At the SG4 level, the (100) surface of SrZn2AlSi in I4mm, No. 107 (4.2 Å film) shows an electronic density of states near the Fermi level (within about 0.2 eV) of 0.469 states/eV per atom.